With PBEsol, we obtain for a B-on-C substitution (site 2 of 4) in Si₃C₂Sn (P3m1) (substituted fraction x = 1/12) a ΔE_sub of -1.17 eV.

Calculations on an Ag-on-Zn substitution in ZnCd₂Mg₂S₅ (Cm) (substituted fraction x = 1/5) with HSE06 yield a ΔE_sub of 2.82 eV.

With SevenNet-0 (machine-learned potential), we obtain for Bi substituting for S (next to 3 Pt) in Sn2PtS2Se4 (P3m1) (1 in 8) (remark: doubtful: it includes the strain energy of another functional's geometry) a ΔE_sub of -0.38 eV.

Calculations on a Hf-on-Zr substitution (13-fold site) in Sn₂Zr₆O (P4/mnc) (substituted fraction x = 1/24) with r2SCAN+SOC (remark: doubtful: it includes the strain energy of another functional's geometry) yield a ΔE_sub of 0.34 eV.

Calculations on Al substituting for Tl (site 1 of 2) in TlInBr3 (R3) (1 in 6) with r2SCAN yield a ΔE_sub of 1.96 eV.

Calculations on an In-on-Al substitution in AlMg₂NaS₄ (I4̄2m) (substituted fraction x = 1/8) with r2SCAN+D3(BJ) yield a ΔE_sub of 1.53 eV.

With rev-vdW-DF2, we obtain for a Zn-on-Si substitution in NiTaSi (R3̄m) (substituted fraction x = 1/8) (remark: doubtful: it includes the strain energy of another functional's geometry) a ΔE_sub of 0.88 eV.

Calculations on a Mo-on-vanadium substitution in PtV₂Si₂ (P4/mbm) (substituted fraction x = 1/12) with HSE06 (remark: doubtful: it includes the strain energy of another functional's geometry) yield a ΔE_sub of 0.63 eV.

With r2SCAN-L, we obtain for a Zr-on-Ba substitution in NaCl-type barium oxide (substituted fraction x = 1/16) a ΔE_sub of 0.24 eV.

Calculations on a Ge-on-Sb substitution (site 2 of 2) in ScY₅Sb₆ (C2/m) (substituted fraction x = 1/18) with BLYP (remark: doubtful: it includes the strain energy of another functional's geometry) yield a ΔE_sub of 0.93 eV.

Calculations on Ni substituting for Cu in CsCu3O2 (P-3m1) (1 in 18) with r2SCAN yield a ΔE_sub of 0.34 eV.

Calculations on a Se-on-Cu substitution in stannite HgCu₂GeS₄ (substituted fraction x = 1/8) with r2SCAN (remark: doubtful) yield a ΔE_sub of 2.55 eV.

Calculations on Bi substituting for Sn in a sheet of ZrSnS4 (1 in 6) with r2SCAN+D3(BJ)+SOC (remark: doubtful: it includes the strain energy of another functional's geometry) yield a ΔE_sub of 1.49 eV.

With SevenNet-0 (machine-learned potential), we obtain for Pd substituting for Pt (12-fold site) in SrPt3P (C2/m) (1 in 18) a ΔE_sub of -0.09 eV.

With r2SCAN, we obtain for a Zn-on-Ga substitution in Ga₂SiS (I4̄2d) (substituted fraction x = 1/20) a ΔE_sub of 0.79 eV.

Calculations on an Au-on-Ir substitution in PtIrMo₆ (Pm3̄) (substituted fraction x = 1/4) with PBEsol yield a ΔE_sub of 0.82 eV.

Calculations on a Te-on-Cl substitution in SrHOCl (P6₃mc) (substituted fraction x = 1/8) with r2SCAN yield a ΔE_sub of 4.05 eV.

Calculations on a Si-on-Ge substitution in La₄Ge₂As (I4̄2d) (substituted fraction x = 1/8) with HSE06 yield a ΔE_sub of 0.42 eV.

Calculations on a Cl-on-F substitution in CsCl-type potassium fluoride (substituted fraction x = 1/16) with HSE06 yield a ΔE_sub of 2.08 eV.

Calculations on a Hg-on-Ga substitution in GaV₂C MAX phase (substituted fraction x = 1/8) with r2SCAN+SOC (remark: doubtful: it includes the strain energy of another functional's geometry) yield a ΔE_sub of 1.06 eV.

Calculations on an As-on-Sb substitution (site 4 of 4) in Sb₄Te₃ (C2/m) (substituted fraction x = 1/24) with rev-vdW-DF2 (remark: doubtful: it includes the strain energy of another functional's geometry) yield a ΔE_sub of 0.37 eV.

Calculations on Li substituting for Ga in Ta5Ga2C3 (R-3m) (1 in 8) with r2SCAN (remark: doubtful) yield a ΔE_sub of 1.27 eV.

With TM, we obtain for Ba substituting for Rb (next to 3 Cu, 4 K, 4 Rb and 3 Sb) in Rb3K2CuSb2 (R-3m) (1 in 12) (remark: doubtful: it includes the strain energy of another functional's geometry) a ΔE_sub of 0.26 eV.

Calculations on an As-on-N substitution in TiHf₄CN₄ (I4/m) (substituted fraction x = 1/16) with PBEsol yield a ΔE_sub of 5.10 eV.

With r2SCAN+D3(BJ)+SOC, we obtain for an As-on-Si substitution (5-fold site) in IrYSi₃ (I4mm) (substituted fraction x = 1/15) (remark: doubtful: it includes the strain energy of another functional's geometry) a ΔE_sub of 0.17 eV.

Calculations on Sn substituting for In (10-fold site) in Au6AgIn2Sb (Cm) (1 in 6) with MACE-MPA-0 (machine-learned potential) yield a ΔE_sub of 0.13 eV.

Calculations on a Zr-on-Y substitution in In₉Y₂La (P4/mmm) (substituted fraction x = 1/4) with PBEsol yield a ΔE_sub of 0.89 eV.

Calculations on Ta substituting for Ti in Ti2Ni2Ag (P4/mbm) (1 in 12) with PBEsol yield a ΔE_sub of 0.59 eV.

With WC, we obtain for an Al-on-Pt substitution in orthorhombic platinum silicide (substituted fraction x = 1/16) (remark: doubtful: it includes the strain energy of another functional's geometry) a ΔE_sub of 1.97 eV.

Calculations on a Cu-on-Ni substitution (16-fold site) in Ni₅Ta (F4̄3m) (substituted fraction x = 1/20) with r2SCAN yield a ΔE_sub of 0.03 eV.

With r2SCAN+rVV10, we obtain for a N-on-C substitution (site 1 of 2) in Ti₅C₄O (R3̄m) (substituted fraction x = 1/16) a ΔE_sub of -1.76 eV.

Calculations on Ti substituting for Si in hexagonal WSi2 (P6222) (1 in 18) with vdW-DF-cx (remark: doubtful: it includes the strain energy of another functional's geometry) yield a ΔE_sub of 0.11 eV.